First-principles data

With r2SCAN+rVV10, we obtain for polar orthorhombic (Pca21) Hf0.5Zr0.5O2 with Ce on 6.25% of the cation sites (clamped to the polar phase's (001) plane at 0% biaxial strain, in its own lowest orientation, one quasi-random Hf15Zr15Ce2O64 cell) a CN_eff(Ce) of 6.7, a mean Ce bond length of 2.264 Å, a CN_eff(Hf) of 6.8, a mean Hf bond length of 2.135 Å, a CN_eff(Zr) of 6.7 and a mean Zr bond length of 2.147 Å.
Calculations on polar orthorhombic (Pca21) HfO2 with Ce on 6.25% of the cation sites (clamped to the polar phase's (111) plane at 0% biaxial strain, in its own lowest orientation, one quasi-random Hf30Ce2O64 cell) with r2SCAN+rVV10 yield a CN_eff(Ce) of 6.7, a mean Ce bond length of 2.261 Å, a CN_eff(Hf) of 6.8, a mean Hf bond length of 2.135 Å, a CN_eff(O) of 3.4 and a mean O bond length of 2.139 Å.
With r2SCAN+rVV10, we obtain for Pca21-phase ZrO<sub>2</sub> with Ce on 12.5% of cation sites, the Ce dopants taking adjacent cation planes normal to the polar phase's c axis in succession (no external stress, supercell composition Zr<sub>28</sub>Ce<sub>4</sub>O<sub>64</sub>) a CN_eff(Ce) of 6.8, a mean Ce bond length of 2.271 Å, a CN_eff(Zr) of 6.7, a mean Zr bond length of 2.150 Å, a CN_eff(O) of 3.4 and a mean O bond length of 2.160 Å.